Simulation summary

Within r²SCAN + T-matrix and Boltzmann transport, gold incorporated on the silicon sublattice in zinc-blende GeSi (space group F-43m, cubic) (ordered model, q = -1, without phonon-carrier scattering) (remark: this method missed its lab check on dopants that give free carriers; rough, as it's largely extrapolated to long waves; rough, as its electronic state depends on the k-points; the real, disordered material conducts heat much less well; sensitive to a small gap between the defect's levels) is found to have a lattice thermal conductivity at 300 K for a defect concentration of 1 × 10²¹ cm⁻³ of 7.86 W/(m K). Within rev-vdW-DF2//r²SCAN+rVV10, the reaction HfCl4 → HfCl3* + Cl* at a full inhibitor layer of HCOOH (bound by HCOOH → CHO2* + ½ H2; 7.6 per nm²) on clean (0001) surface of ruthenium (slab cell with a surface area of 1.57 nm²) (remark: not checked against measurements; the inhibitors move aside, over an unknown barrier) is found to have a ΔE<sub>r</sub> for forming the adsorbed products from the non-interacting reactants of -0.18 eV. The reaction N-H* + RuCp2 → N-Ru(C5H5)* + CpH (RuCp2 = bis(cyclopentadienyl)ruthenium) at a full inhibitor layer of acetic acid (bound by AcOH + NH2* → C2H3O2* + NH3; 4.3 per nm²), less one molecule per cell, on amorphous Si<sub>3</sub>N<sub>4</sub> surface with 4.3 NH<sub>2</sub> nm⁻² and 4.3 NH nm⁻² (slab cell with a surface area of 1.16 nm²) was studied in ωB97M-V//r²SCAN+rVV10 (remark: not checked against measurements; its edge-sharing tetrahedra may be unusually reactive; one patch of a glass that a learned potential made; the slab has a lower form), where its ΔE‡ relative to the separated reactants equals 2.75 eV, its activation energy E<sub>a</sub> referenced to the adsorbed state equals 3.73 eV, its transition-state energy difference between the inhibited and uninhibited surfaces (inhibited − uninhibited, each at its best site) equals 0.62 eV, its ΔE<sub>r</sub> for forming the adsorbed products from the non-interacting reactants equals 1.85 eV and its reaction energy including product desorption, relative to the separated reactants equals 2.45 eV. Within r²SCAN+rVV10, the reaction C2H5* + H* → C2H6(g) (recombinative desorption) at two bonded surface atoms (Ga-C2H5 and N-H) on otherwise clean (11-20)-oriented GaN surface (lateral cell area of 1.14 nm²) is found to have a Bader partial charge of the reacting nitrogen atom at the transition state of -1.59 e, a Bader partial charge of the reacting gallium atom at the transition state of 1.62 e, a Bader partial charge of the reacting hydrogen atom at the transition state of 0.35 e and a Bader partial charge of the reacting carbon atom at the transition state of -0.41 e. the gas-phase ligand exchange Cu(Me-amd) + AlH3 → CuH + AlH2(Me-amd) (Me-amd: N,N'-dimethylacetamidinate) was studied in transition-state theory with Eckart tunneling on ωB97M-V//ωB97X-D3(BJ) (remark: not checked against measurements; in ωB97M-V at 300 °C it's limited by collisions, so only an upper bound; overstated, as the saddle lies below the reactants; the pair may be trapped as a complex), where its common logarithm of the limiting high-pressure reaction probability per collision at 100 °C equals 0.0, its common logarithm of the limiting high-pressure reaction probability per collision at 200 °C equals 0.0, its common logarithm of the limiting high-pressure reaction probability per collision at 300 °C equals 0.0 and its common logarithm of the limiting high-pressure reaction probability per collision at 400 °C equals 0.0. A Ga atom (neighbours O at 1.85, 1.88, 1.90 and 1.96 Å; nearest metal Ga at 2.99 Å; 3.76 Å from the defect) at an O vacancy (charge +1; the missing O was bonded to 3 Ga; nearest metals Ga at 1.7 Å, Ga at 1.7 Å, Ga at 1.8 Å, Ga at 3.7 Å and Ga at 3.7 Å) in amorphous-phase Ga<sub>2</sub>O<sub>3</sub> was studied in HSE06 on r²SCAN geometries (remark: not checked against measurements; a learned potential made the glass; this method's Ga and In couplings were 30 to 70% too small in two measured radicals; the isotropic part lacks core polarization; this form is never the stable one in HSE06), where its a<sub>iso</sub> for ⁶⁹Ga equals 101 MHz, its smallest-magnitude principal value of the ⁶⁹Ga hyperfine tensor equals 97.0 MHz, its intermediate-magnitude ⁶⁹Ga A-tensor principal component equals 97.0 MHz and its largest-magnitude principal component of the gallium-69 hyperfine interaction equals 109 MHz. Within ωB97X-D3(BJ), gaseous RhH(CO)⁺ (doublet, cation of: carbonylhydridorhodium) is found to have a Rh–H distance of 1.501 angstrom, a Rh–C distance of 1.885 angstrom and a C–Rh–H interatomic angle of 81 deg. A Zn atom (neighbours O at 1.91, 1.99, 2.04 and 2.15 Å; H at 1.71 Å; nearest metal Ga at 2.98 Å; 1.71 Å from the defect) at interstitial H (charge 0; as H on metal; nearest metals Zn at 1.7 Å, Zn at 1.9 Å, Zn at 2.7 Å, In at 2.8 Å and Zn at 2.8 Å) in amorphous In-Ga-Zn oxide (In:Ga:Zn = 1:3:2) was studied in HSE06 on r²SCAN geometries (remark: a learned potential made the glass; this form is never the stable one in HSE06), where its integrated s spin density within the atom's PAW sphere equals 0.000 electrons, its p-projected spin density integrated over the atomic PAW sphere equals 0.006 electrons and its on-site d spin population (PAW sphere) equals 0.067 electrons. the reaction CH2CHCH* → C2H2* + CH2* on Si-terminated NiSi2(111) was studied in harmonic transition-state theory on r²SCAN+rVV10//rev-vdW-DF2 (remark: the same calculation in rev-vdW-DF2 missed its lab check on barriers), where its log10 of the forward rate coefficient in s⁻¹ at 200 °C equals -8.9, its log10 of the forward rate coefficient in s⁻¹ at 300 °C equals -5.0, its log10 of the forward rate coefficient in s⁻¹ at 400 °C equals -2.3 and its log10 of the backward rate constant in site⁻¹ s⁻¹ at 300 °C and unit coverages equals 3.6. Within r2SCAN, the aluminum-oxygen pair (Al<sub>Ga</sub>–O<sub>i</sub>) in InGaZnO<sub>4</sub> (space group P2/m, monoclinic) (Ga and Zn ordered in rows, charge +1, C1 but nearly Cs symmetry, local vibrational mode: the 3rd highest of 3) (remark: its lab check passed, but had no case like this; a nearby empty level may soften the modes too much; may lie within the host's longitudinal optical band) is found to have a harmonic vibrational frequency of 706 cm⁻¹. Within r²SCAN ΔSCF on r²SCAN+rVV10 geometries, a surface F atom (bonded to 2 Al; 0.1 Å above the adsorbate-free surface's top heavy atom) beside intact adsorbed BCl3 on amorphous Al<sub>2</sub>O<sub>3</sub> bearing 7.2 fluorine atoms per square nanometer (surface coverage 0.90 nm⁻²) (remark: its lab check passed, but had no case like this; one small patch, and a learned potential made the glass; the surface is metastable, as it has a lower form; partly dissociated, with a bond stretched by over 18%; at best metastable, as a reacted form is lower; a bond of the surface opens) is found to have a BE(F 1s) relative to E<sub>vac</sub> of the surface prior to adsorption (single-line experimental calibration) of 692.63 eV. Within LDA, wz-GaN with a cation-site B concentration of 16.7% (cell and ions relaxed to zero stress, single Ga<sub>40</sub>B<sub>8</sub>N<sub>48</sub> SQS cell) (remark: not checked against measurements; functionals disagree widely) is found to have a piezoelectric coupling coefficient k<sub>t</sub>^2 of 3.5 %.